First-principles data

| formula | symmetry | case | theory | remark | result |
|---|---|---|---|---|---|
| Ag6MnF12 | R-3 | - | r2SCAN meta-GGA | - | magnetisation 0.042 T; spin polarisation at Fermi level 100 % |
| rhombohedral silver bismuth diselenide | R-3m | hydrogen at an interstitial site | HSE06 hybrid DFT | - | transition level above valence band (+1/0) 0.72 eV; transition level below conduction band (+1/0) 0.00 eV |
| HfZrO4 (hafnium zirconate) | Pc | native oxygen interstitial, compositionally ordered alloy | r2SCAN meta-GGA | the host may rearrange around O_i(+2) | transition level above valence band (+2/0) 0.13 eV |
| MgCd4Te5 | I-4m2 | Al on Mg's site | r2SCAN+rVV10 with HSE06 band edges | - | transition level above valence band (+1/0) 1.84 eV; transition level below conduction band (+1/0) 0.02 eV |
| anti-ThCr2Si2-type Gd2BiO2 | - | (001) surface, half a layer of Bi termination above Gd | r2SCAN meta-GGA | - | tensile surface stress averaged over directions -0.3 N/m |
| BaCu2O2 | I41/amd | (001) surface, half a layer of Ba termination above O, from the bulk band edges | r2SCAN meta-GGA | - | electron affinity 1.59 eV |
| CaV2O6 (calcium metavanadate) | C2/m | lithium at the calcium position | r2SCAN with HSE06 band edges | further charges may be stable | emission width at 300 K (electron capture at charge 0) 0.64 eV |
| wurtzite gallium mononitride | - | fluorine–indium complex (F_N–In_Ga) | r2SCAN meta-GGA | - | metastable transition level above valence band (+2/+1) 1.93 eV; metastable transition level above valence band (+1/0) 1.61 eV |